{"compound": "hexagonal WMoSe2Te2", "space_group": "P-6m2", "method": "LDA", "remark": "doubtful", "directional harmonic mean hole mass ⟨1/mh*⟩⁻¹ [m₀]": 0.990}
{"compound": "rock-salt KBr", "space_group": "Fm-3m", "system": "at 1 GPa", "method": "PBE+D3(BJ)", "directional harmonic mean hole mass ⟨1/mh*⟩⁻¹ [m₀]": 1.221}
{"compound": "rhombohedral MgZnSiGeO6", "space_group": "R3", "method": "r2SCAN", "remark": "doubtful", "directional harmonic mean hole mass ⟨1/mh*⟩⁻¹ [m₀]": 3.146}
{"compound": "cubic BN", "space_group": "F-43m", "method": "PBEsol", "directional harmonic mean hole mass ⟨1/mh*⟩⁻¹ [m₀]": 0.518}
{"compound": "monoclinic YLuTa2O8", "space_group": "C2", "system": "+2.4% (001) biaxial strain, out-of-plane dimension fixed", "method": "r2SCAN", "directional harmonic mean hole mass ⟨1/mh*⟩⁻¹ [m₀]": 1.833, "mean in-plane normal stress in the tension-positive convention [GPa]": 7.496}
{"compound": "tetragonal NaAgO", "space_group": "I4/mmm", "method": "LAK", "directional harmonic mean hole mass ⟨1/mh*⟩⁻¹ [m₀]": 2.870}
{"compound": "Na2Au4CdS4", "space_group": "Ibam", "method": "PBE", "directional harmonic mean hole mass ⟨1/mh*⟩⁻¹ [m₀]": 1.068}
{"compound": "KSn3P3", "space_group": "Pnma", "system": "-1.2% uniaxial strain along [010]", "method": "PBE", "directional harmonic mean hole mass ⟨1/mh*⟩⁻¹ [m₀]": 0.672, "uniaxial tensile stress (negative in compression) [GPa]": -0.769}